According to r²SCAN+D3(BJ), lanthanum yttriate (LaYO<sub>3</sub>) in #164 has a hole mass (harmonic mean over directions) of 7.546 m_e. According to DFT-PBEsol, ilmenite-type sodium metabismuthate (remark: doubtful) has a hole mass (harmonic mean over directions) of 4.499 m_e. According to DFT (LDA), Zr<sub>2</sub>HfTiO<sub>8</sub> in #1 ((100) plane strained biaxially by +0.5%) has a hole mass (harmonic mean over directions) of 2.752 m_e, an energy relative to the unstrained cell of 0.585 meV/atom and a mean in-plane stress, positive in tension of 1.994 GPa. According to PBE+rVV10L, Al<sub>4</sub>Se<sub>3</sub>S in #156 has a hole mass (harmonic mean over directions) of 0.452 m_e. At the DFT-r2SCAN level, SnGeSi<sub>2</sub>O<sub>8</sub> in #44 (ε = +1.5% along [010], all other strain components zero) shows a hole mass (harmonic mean over directions) of 1.396 m_e, an energy relative to the unstrained cell of 2.747 meV/atom and a uniaxial stress, positive in tension of 6.833 GPa. At the revPBE level, ScInO<sub>3</sub> in #155 shows a hole mass (harmonic mean over directions) of 1.447 m_e. At the DFT-PBE level, SnSiC<sub>2</sub> in #156 (P3m1 configuration, 38% heteroatomic pairs) shows a hole mass (harmonic mean over directions) of 0.512 m_e and an energy relative to the P63mc order of 8.621 meV/atom. According to DFT-PBEsol, wurtzite aluminium nitride ((10-10) plane strained biaxially by -1.6%) has a hole mass (harmonic mean over directions) of 0.655 m_e, an energy relative to the unstrained cell of 6.676 meV/atom and a mean in-plane stress, positive in tension of -6.458 GPa.